r²SCAN predicts that ScTiO (P3m1) has a compression modulus of 144 GPa.